CaMg2CdTe2Se2 (space group I4/mmm)
functional: rMS-RPBEl
remark: doubtful: the cell and its end members may not have kept one structure
energy of mixing ΔE_mix (reference states: CaMg2CdSe4 and CaMg2CdTe4, both in space group I4/mmm): 23.26 meV atom⁻¹